Computed values

ordered GaTe$_{0.5}$Se$_{0.5}$ in R3m by PBE+D3(BJ) → mean nearest-neighbor separation 2.518 Å, lattice parameter along the a axis 3.940 Å, lattice parameter c 24.21 Å, avg. NN distance at the Ga site (4 neighbors) 2.552 Å
Ca$_{2}$FeI$_{6}$ in Fm$\bar{3}$m, in the unit cell of Sr$_{2}$FeI$_{6}$ by DFT-LDA → mean nearest-neighbor separation 2.791 Å, avg. NN distance at the Ca site (12 neighbors) 3.692 Å
L12 LuAl$_{3}$, under biaxial strain of +2% in the (001) plane, other dimensions fixed by GGA-PBEsol → mean nearest-neighbor separation 2.974 Å, shortest Lu–neighbor distance in the first coordination shell 2.974 Å, first-shell Lu bond distance (max.) 3.004 Å
V$_{2}$O$_{5}$, two-dimensional structure, uniaxial strain of +2.4% parallel to the shortest primitive vector, no Poisson relaxation by GGA-PBE → mean nearest-neighbor separation 1.708 Å, thickness between the outermost atoms 4.381 Å, shortest O–neighbor distance in the first coordination shell 1.577 Å, first-shell O bond distance (max.) 2.001 Å
ordered Ge$_{0.5}$Si$_{0.5}$O$_{2}$ in Pmn2$_{1}$, sheared by +4.5% between the [001] and [100] axes by GGA-PBEsol → mean nearest-neighbor separation 1.797 Å, shortest Si–neighbor distance in the first coordination shell 1.767 Å, first-shell Si bond distance (max.) 1.844 Å
NaCl-type CeSb, under biaxial strain of +2% in the (001) plane, other dimensions fixed by GGA-PBEsol → mean nearest-neighbor separation 3.128 Å, shortest Ce–neighbor distance in the first coordination shell 3.128 Å, first-shell Ce bond distance (max.) 3.191 Å
LiGaTe$_{2}$, two-dimensional structure by GGA-PBEsol (remark: doubtful) → mean nearest-neighbor separation 2.725 Å, avg. NN distance at the Li site (4 neighbors) 2.763 Å
InAlO$_{3}$ in R3, in the unit cell of ScAlO$_{3}$ by GGA-PBEsol → mean nearest-neighbor separation 1.923 Å, avg. NN distance at the In site (6 neighbors) 2.180 Å
Bi$_{4}$NO$_{4}$Br in C2/m, -4.5% uniaxial deformation along [010], cell otherwise fixed by GGA-PBEsol → mean nearest-neighbor separation 2.292 Å, shortest O–neighbor distance in the first coordination shell 2.169 Å, first-shell O bond distance (max.) 2.437 Å
Ti$_{3}$PtSi$_{4}$ in Pm, under biaxial strain of +2% in the (001) plane, other dimensions fixed by GGA-PBEsol → mean nearest-neighbor separation 2.504 Å, shortest Si–neighbor distance in the first coordination shell 2.467 Å, first-shell Si bond distance (max.) 2.787 Å
WVO$_{4}$ in I$\bar{4}$m2, in the unit cell of TiVO$_{4}$ by GGA-PBE → mean nearest-neighbor separation 1.923 Å, avg. NN distance at the W site (6 neighbors) 1.925 Å
ZnO, under biaxial strain of +3% in the (11$\bar{2}$0) plane, other dimensions fixed by GGA-PBE → mean nearest-neighbor separation 2.040 Å, shortest Zn–neighbor distance in the first coordination shell 2.040 Å, first-shell Zn bond distance (max.) 2.056 Å
CsCdF2I in Pmmm, +1% biaxial (001) strain at constant perpendicular cell length by GGA-PBE → mean nearest-neighbor separation 2.679 Å, shortest F–neighbor distance in the first coordination shell 2.295 Å, first-shell F bond distance (max.) 2.318 Å
MnB$_{2}$VO$_{6}$ in R$\bar{3}$, sheared by +2.25% between the [11$\bar{2}$0] and [1$\bar{1}$00] axes by GGA-PBEsol → mean nearest-neighbor separation 1.508 Å, shortest B–neighbor distance in the first coordination shell 1.381 Å, first-shell B bond distance (max.) 1.386 Å
AuPdIn in P63/mmc, on the lattice of AuCuIn by GGA-PBEsol → mean nearest-neighbor separation 2.673 Å, avg. NN distance at the Pd site (11 neighbors) 2.838 Å
BiSbSe$_{2}$Te, two-dimensional structure, -2% equibiaxial in-plane strain by r²SCAN → mean nearest-neighbor separation 2.888 Å, thickness between the outermost atoms 7.349 Å, shortest Sb–neighbor distance in the first coordination shell 2.800 Å, first-shell Sb bond distance (max.) 3.146 Å
MoTe4Br, sheet, +2% uniaxial strain in its plane, at right angles to a shortest lattice vector, other dimensions held by GGA-PBEsol → mean nearest-neighbor separation 2.748 Å, thickness between the outermost atoms 4.488 Å, shortest Te–neighbor distance in the first coordination shell 2.695 Å, first-shell Te bond distance (max.) 2.926 Å
HfZrN2 in P-6m2, on the lattice of HfTiN2 by GGA-PBE → mean nearest-neighbor separation 2.207 Å, avg. NN distance at the Zr site (6 neighbors) 2.213 Å
ordered W$_{0.5}$Mo$_{0.5}$Te$_{2}$, two-dimensional structure, -1.2% equibiaxial in-plane strain by GGA-PBE → mean nearest-neighbor separation 2.732 Å, thickness between the outermost atoms 3.662 Å, shortest Te–neighbor distance in the first coordination shell 2.731 Å, first-shell Te bond distance (max.) 2.735 Å
NiPdGe$_{2}$ in Pmn2$_{1}$, under biaxial strain of -4.5% in the (001) plane, other dimensions fixed by r²SCAN → mean nearest-neighbor separation 2.357 Å, shortest Ni–neighbor distance in the first coordination shell 2.368 Å, first-shell Ni bond distance (max.) 2.835 Å
NiBrI in R3m, +4.5% biaxial strain in the (0001) plane, other dimensions held by rev-vdW-DF2 → mean nearest-neighbor separation 2.678 Å, shortest Ni–neighbor distance in the first coordination shell 2.656 Å, first-shell Ni bond distance (max.) 2.721 Å
Fe$_{2}$CoPdNi$_{4}$ in C2/m, +1.5% uniaxial deformation along [010], cell otherwise fixed by GGA-PBE → mean nearest-neighbor separation 2.553 Å, shortest Pd–neighbor distance in the first coordination shell 2.553 Å, first-shell Pd bond distance (max.) 2.585 Å
AlB2N3 in Cm, +2.4% biaxial strain in the (001) plane, other dimensions held by rev-vdW-DF2 → mean nearest-neighbor separation 1.550 Å, shortest Al–neighbor distance in the first coordination shell 1.874 Å, first-shell Al bond distance (max.) 2.025 Å
CoNi$_{3}$B$_{2}$ in Fmm2, under biaxial strain of +1.5% in the (001) plane, other dimensions fixed by GGA-PBE → mean nearest-neighbor separation 2.141 Å, shortest B–neighbor distance in the first coordination shell 2.132 Å, first-shell B bond distance (max.) 2.167 Å
In$_{3}$GaN$_{3}$As in Pm, -3.6% uniaxial deformation along [100], cell otherwise fixed by r²SCAN → mean nearest-neighbor separation 2.125 Å, shortest As–neighbor distance in the first coordination shell 2.339 Å, first-shell As bond distance (max.) 2.476 Å
cubic PbTiO3 in Pm-3m, on the lattice of BaTiO3 by GGA-PBEsol → mean nearest-neighbor separation 2.157 Å, avg. NN distance at the Pb site (12 neighbors) 2.817 Å
PtSSe, two-dimensional structure, -1.5% equibiaxial in-plane strain by r²SCAN → mean nearest-neighbor separation 2.417 Å, thickness between the outermost atoms 2.717 Å, shortest Se–neighbor distance in the first coordination shell 2.487 Å, first-shell Se bond distance (max.) 2.497 Å
TiCo6Ge6 in P6/mmm, -3.6% biaxial strain in the (11-20) plane, other dimensions held by GGA-PBEsol → mean nearest-neighbor separation 2.340 Å, shortest Ti–neighbor distance in the first coordination shell 2.466 Å, first-shell Ti bond distance (max.) 3.086 Å
PtNi$_{3}$SiGe$_{3}$ in Pm, under biaxial strain of -2.4% in the (001) plane, other dimensions fixed by GGA-PBEsol → mean nearest-neighbor separation 2.315 Å, shortest Ge–neighbor distance in the first coordination shell 2.268 Å, first-shell Ge bond distance (max.) 2.719 Å
Mo$_{2}$C in Pbcn, under biaxial strain of +3% in the (001) plane, other dimensions fixed by GGA-PBE → mean nearest-neighbor separation 2.110 Å, shortest Mo–neighbor distance in the first coordination shell 2.110 Å, first-shell Mo bond distance (max.) 2.177 Å
Ga6Te3Se2S, sheet, +6% uniaxial strain along a shortest lattice vector by GGA-PBE → mean nearest-neighbor separation 2.524 Å, thickness between the outermost atoms 4.864 Å, shortest Te–neighbor distance in the first coordination shell 2.668 Å, first-shell Te bond distance (max.) 2.701 Å, in-plane lateral strain -1.008 %
WMoS3Te in P3m1, -4.5% biaxial strain in the (0001) plane, other dimensions held by PBE+D3(BJ) → mean nearest-neighbor separation 2.434 Å, shortest Te–neighbor distance in the first coordination shell 2.694 Å, first-shell Te bond distance (max.) 2.694 Å